DFT results

At the PBEsol level, rhombohedral SnGe3 (R3m, No. 160) ((0001) in-plane biaxial strain of -1%) shows a lattice strain perpendicular to the (0001) planes of 0.470 %.
At the PBE+D3(BJ) level, hexagonal WMo3S8 (P-6m2, No. 187) ((0001) in-plane biaxial strain of +1%) shows a lattice strain perpendicular to the (0001) planes of -0.332 %.
According to PBE, trigonal Na2LiClBr2 (P3m1, No. 156) ((0001) in-plane biaxial strain of -1%) has a lattice strain perpendicular to the (0001) planes of 0.695 %.
At the PBEsol level, pyrophanite (manganese titanate) (R-3, No. 148) ((0001) in-plane biaxial strain of -1.5%) shows a lattice strain perpendicular to the (0001) planes of 1.374 %.
According to PBE, hexagonal CrTi6C4Al (P-6m2, No. 187) ((0001) in-plane biaxial strain of +1%) has a lattice strain perpendicular to the (0001) planes of -0.478 %.
At the PBE+D3(BJ) level, VNbSe4 (P-6m2) (+1.6% biaxial strain in the (0001) plane) shows a lattice strain perpendicular to the (0001) planes of -0.651 %.
According to PBE+D3(BJ), hexagonal WMoS2Te2 (P-6m2, No. 187) ((0001) in-plane biaxial strain of +3%) has a lattice strain perpendicular to the (0001) planes of -1.336 %.
According to PBEsol, theta-tantalum nitride ((0001) in-plane biaxial strain of -4.5%) has a lattice strain perpendicular to the (0001) planes of 1.944 %.
At the rev-vdW-DF2 level, hexagonal NbWS2Te2 (P-6m2, No. 187) ((0001) in-plane biaxial strain of -3.6%) shows a lattice strain perpendicular to the (0001) planes of 1.240 %.
At the PBEsol level, trigonal HgZn2SeTe2 (P3m1, No. 156) ((0001) in-plane biaxial strain of -1.2%) shows a lattice strain perpendicular to the (0001) planes of 0.879 %.
According to PBEsol, trigonal diniobium carbide (P-3m1, No. 164) ((0001) in-plane biaxial strain of +2.4%) has a lattice strain perpendicular to the (0001) planes of -1.477 %.
At the PBE+D3(BJ) level, trigonal TaWS3Se (P3m1, No. 156) ((0001) in-plane biaxial strain of +1%) shows a lattice strain perpendicular to the (0001) planes of -0.279 %.
According to PBEsol, MoN (P63/mmc) (-0.8% biaxial strain in the (0001) plane) has a lattice strain perpendicular to the (0001) planes of 0.458 %.
At the PBEsol level, rhombohedral HgZnTe2 (R3m, No. 160) ((0001) in-plane biaxial strain of -1.2%) shows a lattice strain perpendicular to the (0001) planes of 0.899 %.
According to PBEsol, CuPt-ordered In2PAs ((0001) in-plane biaxial strain of +1%) has a lattice strain perpendicular to the (0001) planes of -0.620 %.
According to PBE, trigonal strontium cerate (P3m1, No. 156) ((0001) in-plane biaxial strain of -1.5%) has a lattice strain perpendicular to the (0001) planes of 1.554 %.
At the PBEsol level, IrCo2 (P-3m1) (+1.6% biaxial strain in the (0001) plane) shows a lattice strain perpendicular to the (0001) planes of -1.108 %.
According to PBEsol, rhombohedral CdMn4S5 (R-3m, No. 166) ((0001) in-plane biaxial strain of +0.75%) has a lattice strain perpendicular to the (0001) planes of -0.675 %.
At the rev-vdW-DF2 level, rhombohedral PbBrI (R3m, No. 160) ((0001) in-plane biaxial strain of +1.2%) shows a lattice strain perpendicular to the (0001) planes of -1.388 %.
According to LDA, rhombohedral GaAlO3 (R3c, No. 161) ((0001) in-plane biaxial strain of -1%) has a lattice strain perpendicular to the (0001) planes of 0.665 %.
According to PBE, hexagonal Ti3Co3Si2Ge (P-6, No. 174) ((0001) in-plane biaxial strain of +1%) has a lattice strain perpendicular to the (0001) planes of -1.055 %.
At the PBE level, rhombohedral HfZr4N5 (R-3m, No. 166) ((0001) in-plane biaxial strain of +2%) shows a lattice strain perpendicular to the (0001) planes of -1.652 %.
According to PBE+D3(BJ), trigonal Sn4S5Se3 (P3m1, No. 156) ((0001) in-plane biaxial strain of -0.5%) has a lattice strain perpendicular to the (0001) planes of 0.403 %.
According to PBEsol, trigonal HgAs2O6 (P-31m, No. 162) ((0001) in-plane biaxial strain of +2.25%) has a lattice strain perpendicular to the (0001) planes of -2.163 %.